Calculations on anatase TiO2 co-doped with 1 Ga on Ti and 1 Cl on O sites per 16 formula units (space group P1, fully optimized lattice, most stable atomic arrangement found, axes referred to ideal anatase with a ≤ b) with r2SCAN+rVV10 (remark: not checked against measurements; the cell is polar, so this may be a frozen ferroelectric's response; includes local shifts around the defects) yield a formal-charge ionic polarization of 3.8 μC/cm².
Calculations on the gas-phase reaction ReCp(CO)2(PH3) → ReCp(CO)2 + PH3 with a collision-limit estimate on r2SCAN-D4//PBE0-D3(BJ) (remark: not checked against measurements) yield an upper-limit estimate of log10(k_∞ / s⁻¹) at T = 200 °C of -8.1, an upper-limit estimate of log10(k_∞ / s⁻¹) at T = 300 °C of -3.6 and an upper-limit estimate of log10(k_∞ / s⁻¹) at T = 400 °C of -0.4.
With LAK with a full core hole on r2SCAN geometries, we obtain for an O atom (neighbours Zn at 1.83 Å (which has 3 O), Ga at 1.88 Å (4 O), In at 2.08 Å (4 O); 3.21 Å from the defect) at an O vacancy (charge +2; the missing O was bonded to 2 In and 1 Zn; nearest metals Zn at 2.4 Å, Zn at 2.8 Å, In at 2.9 Å, Ga at 3.9 Å and Zn at 4.0 Å) in a-InGaZnO4 at a low density of 4.75 g/cm³ (broadening of 1 eV, energy axis shifted so the ZnO peak matches experiment) (remark: such values missed their lab check; a learned potential made the glass; includes a lasting rearrangement of the glass) an O K-edge absorption onset at a cross section of 0.25 Mb of 531.67 eV, a spectral centroid E_c of the oxygen K-edge absorption in the range 528 to 548 eV of 538.73 eV, an O K-edge NEXAFS peak position (1st of 4) of 532.7 eV, an energy of the 2nd of 4 peaks in the O K-edge XANES of 536.7 eV, a photon energy at the 3rd of 4 O K-edge absorption maxima of 542.2 eV and an O K-edge XAS peak position (4th of 4 peaks) of 546.3 eV.
Calculations on the TiF2Cl⁺ + F + 2e⁻ channel in electron ionization of gaseous TiF3Cl with CCSD(T)//ωB97X-D3(BJ) (remark: not checked against measurements; some of this molecule's thresholds have a large triples correction) yield a thermochemical threshold at 0 K of 14.91 eV.
With transition-state theory on optB88-vdW//r2SCAN+rVV10, we obtain for the reaction N-H* + HfI4 → N-HfI3* + HI on a-Si3N4 surface bearing 4.3 NH2 groups and 4.3 NH groups per nm² (10 Pa gas pressure, 1.16 nm² cell) (remark: r2SCAN+rVV10 missed its lab check on sticking probabilities; its edge-sharing tetrahedra may be unusually reactive; one patch of a glass that a learned potential made; the slab has a lower form) a decadic logarithm of the reaction probability per incident molecule at 250 °C of 0.0.
Calculations on the gas-phase reaction HfI4 + cyclo[NHSiH2NHSiH2] → Hf(cyclo[NSiH2NHSiH2])I3 + HI (second reactant: a molecular model of a silazane ring of two Si; surface modeled: silicon nitride) with ωB97M-V//ωB97X-D3(BJ) (remark: not checked against measurements; a structure keeps a stray imaginary mode) yield a heat of reaction ΔH at 298 K of 18.7 kJ/mol, a Gibbs free energy of reaction at 100 °C and 1 bar of 16.9 kJ/mol, a Gibbs free energy of reaction at 200 °C and 1 bar of 16.7 kJ/mol, a Gibbs free energy of reaction at 300 °C and 1 bar of 16.5 kJ/mol and a Gibbs free energy of reaction at 400 °C and 1 bar of 16.3 kJ/mol.
Calculations on the gas-phase reaction Al(C2H5)2(EtCp) → Al(cyclo[C(CH2CH2)CHCHCHCH])(C2H5) + C2H6 with rev-vdW-DF2//PBE0-D3(BJ) (remark: the same calculation in ωB97M-V missed its lab check on main-group barriers) yield an Eyring activation enthalpy at 298 K (single step) of 176.3 kJ/mol.
Calculations on an O atom (bonded to 2 In and 1 Ga at 2.02 to 2.06 Å) in amorphous multicomponent oxide with In, Ga and Zn cations in a mole ratio of 2:1:1 (pristine, quenched model 7) with LAK on r2SCAN geometries (remark: such values missed their lab check; a learned potential made the glass) yield a C_Q (e²qQ/h) of ¹⁷O of 5.26 MHz.